r2SCAN gives the 6 Ga atoms in amorphous In-Ga-Zn oxide (In:Ga:Zn = 5:1:6) (defect-free, quenched sample 5) (remark: not checked against measurements; a learned potential made the glass) a σ of the initial-state Ga 1s CLS over atoms of 0.29 eV, a minimum initial-state Ga 1s binding energy shift relative to the mean of -0.33 eV and a max. initial-state Ga 1s BE shift (vs. the mean of these Ga atoms) of 0.39 eV.